{"formula": "Co4MnSc", "sg": "F-43m, No. 216", "xc": "HSE06 hybrid DFT", "volume [A^3/atom]": 13.6}
{"formula": "PtMn2W", "sg": "P4/mmm, No. 123", "xc": "optB88-vdW", "volume [A^3/atom]": 13.4}
{"formula": "ZnAg2SiS2TeSe", "sg": "Cm, No. 8", "xc": "BEEF-vdW", "formation enthalpy [eV atom⁻¹]": -0.36}
{"formula": "CuNaC2", "sg": "P4/mmm, No. 123", "xc": "r2SCAN+D4", "frequency of the lowest Γ-point optical mode (negative values denote imaginary frequencies) [cm-1]": 100.3}